Calculated properties

Formula, System, Theory, Remark, Surface density of contacts between the film's Y and the electrode's Co [per nm²], Shortest distance from a film yttrium atom to an electrode cobalt atom [Å], Average Y(film)–Co(electrode) bond length [Å]
"CoSi2/Al0.75Y0.25N/CoSi2 stack in short circuit ((0001)-oriented wurtzite film, Si-terminated (111) electrodes)", "8 cation planes thick, ordered alloy with zigzag chains of the rarer cation, fluorite-type CoSi2 strained to fit the film, abrupt single-domain model, at the interface that the polarization points away from", r²SCAN+rVV10, not checked against measurements; an electrode reconstructed, 2.7, 3.16, 3.16